Formula	System	Theory	Remark	Change in the electrostatic potential rise from the vacuum below to the vacuum above [mV]	2D switchable OOP polarization (half the absolute change in dipole moment per area) [pC/m]
0°-aligned CdCl₂-on-SnSe₂ heterobilayer shifting laterally from AbC AbC to AbC BcA registry	sites labeled bottom to top, uppercase for anions and lowercase for cations, strained to the same lattice parameter	HSE06-D3(BJ) on r2SCAN+rVV10 geometries	not checked against measurements	-19.8	0.088